1. BaSn2O5 (space group Cmmm): HSE06 net magnetic moment 0.00 μB per atom
2. Rb2C6H (space group R-3m): r²SCAN+rVV10 volume 15.8 Å³ per atom
3. SrSc2Po4 (space group P2/c): HSE06 theoretical least direct gap 1.01 eV
4. cubic ZrV2O7 (space group Pa-3): HSE06 electronic permittivity 3.52, lowest optical vibration at Γ 56 cm⁻¹, highest vibration at Γ, with the longitudinal shift 1072 cm⁻¹, largest principal Born charge of Zr 7.72 e, largest principal refractive index 1.88
5. LaBiOS2 (space group P21/m): r²SCAN+rVV10 formation energy -1.98 eV per atom
6. InGaN2 (space group Pna21): LDA net magnetic moment 0.00 μB per atom
7. CsHgBO3 (space group P213): an optimally tuned hybrid (PBE-based, with a spin-orbit correction) theoretical excess of the least direct gap over the band gap, by the optimally tuned hybrid 0.16 eV
8. Cs2PdICl5 (space group I4mm): HSE06 theoretical least direct gap 1.50 eV